Task: estimate the ωB97M-V/C-PCM//B3LYP-D4 result for the aqueous oxidation of the Ge-H bond of Ge(SiH3)2(OH)-H (a cluster model of SiGe) by HO2⁻ (3 further explicit waters, etchant at 1 mol/L, multistep oxidation) (remark: this method missed its lab check).
Answer: relative Gibbs energy of the pre-reactive complex (25 °C, separated reactants as zero) 21.0 kJ mol⁻¹, Gibbs free energy of the intermediate (adduct) relative to the separated reactants at 25 °C 10.4 kJ mol⁻¹ and ΔGPC relative to isolated reactants (T = 25 °C) -358.5 kJ mol⁻¹

Task: estimate the r²SCAN + Boltzmann transport with electron-phonon scattering result for BaSn (space group #63) (cell edges c, a, b in order of increasing length) (remark: this method missed its lab check).
Answer: ρph along the a axis at 295 K 64.8 μΩ cm, phonon-limited electrical resistivity along b at 295 K 312 μΩ cm, phonon-limited electrical resistivity along c at 295 K 37.4 μΩ cm, resistivity due to phonon scattering at T = 295 K (1/σ_avg, with σ averaged over directions) 66.1 μΩ cm and electron mean free path λ at 295 K, from the ρλ product and the phonon-limited resistivity 11.2 nm

Q: What does transition-state theory on rev-vdW-DF2//r²SCAN+rVV10 give for the etch step (*O)3Si(OH) + FNO(g) → (*O)3SiF + OH(NO)(g) (FNO replacing OH) on a-SiO2 with 4.1 OH/nm² (initial Si site coordination: 4 O at 1.59/1.61/1.64/1.65 Å, A_cell = 1.45 nm²) (remark: r2SCAN+rVV10 missed its lab check on barriers; a lower path may exist; one patch of a glass that a learned potential made; one site of one small amorphous model; the saddle may be that of another motion; the surface is metastable, as it has a lower form)?
A: The log10 of the rate per empty site in s⁻¹ for gas-phase reactant at 1 Torr crossing the barrier at 25 °C is -4.6, the log10 of the rate per empty site in s⁻¹ for gas-phase reactant at 1 Torr crossing the barrier at 250 °C is -2.5, the log10 of the rate per empty site in s⁻¹ for gas-phase reactant at 1 Torr crossing the barrier at 600 °C is -1.1, the log10 k_ads→TS (s⁻¹) at 25 °C, adsorbed state as reactant is -0.8, the log10 k_ads→TS (s⁻¹) at 250 °C, adsorbed state as reactant is 4.4 and the log10 k_ads→TS (s⁻¹) at 600 °C, adsorbed state as reactant is 7.1.

Q: What does LC-ωPBE-D3(BJ)/SMD//B3LYP-D4 give for Si-Si scission by HF2⁻(aq) (Si model cluster: Si(SiH3)2(OH)-SiH3) (explicit solvation by 6 further H2O, 1 mol dm⁻³ etchant, by an associative mechanism) (remark: this method missed its lab check; the change with temperature is unreliable)?
A: The log10 k (Eyring, per bond, k in s⁻¹, 80 °C, 1 M etchant) is -3.5.